formula & case & theory & change in cell volume [%] \\
\hline
delta3-molybdenum mononitride & at 20 GPa & r²SCAN & -5.016 \\